DFT-r2SCAN run on AgIn3P2Se2 (space group P-4m2), (001) surface (remark: may be polar) finished: surface energy σ = 0.86 J/m²
DFT-r2SCAN run on NbIr2 (space group I41/amd), (116) surface finished: surface energy σ = 2.52 J/m²
DFT-r2SCAN run on LaFe2Al10 (space group Cmcm), (021) surface finished: surface energy σ = 1.33 J/m²
DFT-r2SCAN run on Sc6Te2S(0 0 1) slab (space group P21/c) finished: surface energy σ = 0.98 J/m²
r2SCAN+rVV10 run on chalcopyrite-type zinc tin antimonide(1 1 2) slab (remark: may be polar) finished: surface energy σ = 0.68 J/m²
DFT-r2SCAN run on CuHgInTe3 (space group C2221), (100) surface finished: surface energy σ = 0.19 J/m²
r2SCAN+rVV10 run on W5N6(10-13) slab (space group P63/mcm) finished: surface energy σ = 3.17 J/m²
r2SCAN+rVV10 run on beta-molybdenum monoboride(1 1 1) slab (space group Cmcm) finished: surface energy σ = 2.98 J/m²
r2SCAN+rVV10 run on Sn3WO6 (space group C2/c), (111) surface finished: surface energy σ = 0.25 J/m²
DFT-r2SCAN run on YPt2In(10-13) slab (space group P63/mmc) finished: surface energy σ = 1.28 J/m²
DFT-r2SCAN run on HfSnO4(1 1 0) slab (space group Cmmm) finished: surface energy σ = 1.45 J/m²
DFT-r2SCAN run on ScCrC2(0001) slab (space group P63/mmc) finished: surface energy σ = 2.61 J/m²